Q: What does r²SCAN ΔSCF on r²SCAN+rVV10 geometries give for a C atom (bonded to 3 H and N; one of 8 alike) of intact adsorbed Hf(NMe2)4 on Si0.5Ge0.5(100), with OH on each dimer's Si and H on its Ge, on alternate sides of the row (coverage 0.82 per nm²) (remark: its lab check passed, but had no case like this; one random arrangement of the alloy; at best metastable, as a reacted form is lower)?
A: The C 1s core-level binding energy (CLBE, from the surface's pre-adsorption vacuum level, aligned to one measured peak) is 290.41 eV.

Q: What does rev-vdW-DF2 give for CH3 on the Al-terminated (110) surface of Al3Ta precovered with 9.3 C/nm² (1.4 nm² cell) (remark: the surface itself rearranges; the layer rearranges into a lower form than its reference; the layer has a lower arrangement that the search missed; the search may have missed a lower arrangement of the layer; may include a further rebuilding of the surface)?
A: The adsorption-induced work function change is -0.08 eV and the harmonic ν_max of the adsorbate is 2992 1/cm.

Q: What does HSE06 ΔSCF give for an O atom (bonded to 2 Si at 1.62 to 1.63 Å with an angle of 146°; 2.3 Å from the defect's centre; 4.5 Å into the amorphous SiO2 from the interface) at an O vacancy (charge 0; 5.6 Å into the amorphous SiO2 from the interface) in a stack of SiO2/Si(001) stack (structure 3) (remark: atoms' shifts narrowly missed their lab check; one small model of the interface)?
A: The O 1s chemical shift from the average binding energy in the bulk-like region of the amorphous SiO2 in the absence of the defect is -0.33 eV.

Q: What does ωB97X-D3(BJ) give for gas-phase protolytic ligand exchange between Co(CH2CHCH2)(CO)3 and HN(CH3)2 forming Co(N(CH3)2)(CO)3 and CH3CHCH2?
A: The entropy of activation at 298 K with respect to the free reactants (singlet channel, 1 bar standard state) is -179.8 J/(mol K) and the ZPE correction to the singlet barrier height measured from the isolated reactants is -9.6 kJ/mol.